Computed values

[hybrid DFT (HSE06)] lithium magnesium indium sulfide (LiMg₁₄InS₁₆) (space group I4/mmm): volume per atom = 18 Å³ per atom
[DFT (r2SCAN)] BeInAlSiN₄ (space group Pc): volume per atom = 10 Å³ per atom
[r2SCAN+D4] aluminum telluride (AlTe₃) (space group P3̄m1): volume per atom = 33 Å³ per atom
[hybrid DFT (HSE06)] LiBi₃SiO₇ (space group P6₃): volume per atom = 14 Å³ per atom